Q: What does CCSD(T)//ωB97X-D3(BJ) give for the gas-phase dissociative ionization e⁻ + VF5 → VF4 + F⁺ + 2 e⁻ (remark: not checked against measurements; some of this molecule's thresholds have a large triples correction; a structure keeps a stray imaginary mode)?
A: The thermodynamic threshold (T = 0 K) is 20.03 eV.

Q: What does CCSD(T)//ωB97X-D3(BJ) give for the electron-induced cleavage of a free WOCl4(AsH3) molecule into neutral WOCl4, the AsH3⁺ fragment ion and 2 outgoing electrons (remark: not checked against measurements; some of this molecule's thresholds have a large triples correction)?
A: The thermodynamic threshold (T = 0 K) is 10.02 eV.

Q: What does CCSD(T)//ωB97X-D3(BJ) give for electron-impact ion-pair formation from gas-phase SnCl3(NSi2H6) yielding SnCl3⁻ and rearranged NSi2H6⁺ (remark: not checked against measurements)?
A: The thermodynamic threshold (T = 0 K) is 5.13 eV.

Q: What does PBE0-D3(BJ)//ωB97X-D3(BJ) give for the gas-phase dissociative ionization e⁻ + CoCp(PMe3) → CoCp⁺ + PMe3 + 2 e⁻ (remark: not checked against measurements)?
A: The thermodynamic threshold (T = 0 K) is 8.66 eV.

Task: estimate the r2SCAN-D4//ωB97X-D3(BJ) result for the gas-phase dissociative ionization e⁻ + LaCl2(NEt2) → LaCl2⁺ + NEt2 + 2 e⁻ (remark: not checked against measurements).
Answer: thermodynamic threshold (T = 0 K) 9.42 eV

Task: estimate the r2SCAN-D4//ωB97X-D3(BJ) result for the gas-phase dissociative ionization e⁻ + CrO2(OH)(OiPr) → CrO(OH)(OiPr)⁺ + O + 2 e⁻ (remark: not checked against measurements; the double hybrid and the other functionals disagree).
Answer: thermodynamic threshold (T = 0 K) 13.33 eV

Task: estimate the r2SCAN-D4//ωB97X-D3(BJ) result for the gas-phase dissociative ionization e⁻ + ScCp2(SH) → ScCp(SH)⁺ + Cp + 2 e⁻ (remark: not checked against measurements).
Answer: thermodynamic threshold (T = 0 K) 10.11 eV

Task: estimate the B2GP-PLYP-D3(BJ)//ωB97X-D3(BJ) result for the gas-phase dissociative electron attachment e⁻ + Pt(OH)(hfac) → Pt(OH)⁻ + hfac (hfac: hexafluoroacetylacetonato) (remark: not checked against measurements).
Answer: thermodynamic threshold (T = 0 K) 1.84 eV